| Crystal | System | Theory | d_min(W-Cu) [Å] | QTAIM (Bader) atomic charge of the W solute [e] | Segregation-induced normal expansion of the grain boundary, relative to the undecorated boundary [Å] |
|---|---|---|---|---|---|
| W-decorated Σ3(112)/[1-10] STGB in fcc-Cu | solute in place of Cu, solute density per area 1.6 nm⁻² | DFT-r2SCAN | 2.55 | 0.58 | 0.03 |